Within HSE06 hybrid DFT, the (112) surface of Y4Zr3O12 (space group P-1) (ending in O over O and 4 O, from the bulk band edges) is found to have an ionization energy of 7.32 eV.